Calculated properties

Crystal	System	Theory	Remark	Lowest harmonic frequency in the band [1/cm]	ω<sub>harm</sub> (highest mode of the band) [1/cm]
Si(100)-(2×1), with one NH2 and one H on each dimer, and every NH2 on the same side of the row	band of the Si-N stretch of NH2 bonded to Si (mixed with the motion of the slab's own bonds; 2 modes per cell) at the reacting site before the step N-H* + HfCl4 → N-HfCl3* + HCl, 1.2 nm² cell	r²SCAN+rVV10	-	799	811
silylated α-cristobalite SiO<sub>2</sub>(101) (OSiMe3 coverage 2.4 nm⁻², OH coverage 2.4 nm⁻²)	band of the symmetric C-H stretch of CH3 bonded to Si (12 modes per cell), A<sub>cell</sub> = 1.6 nm²	r²SCAN+rVV10	such values missed their lab check in r2SCAN+rVV10; one of several forms of this termination	3003	3028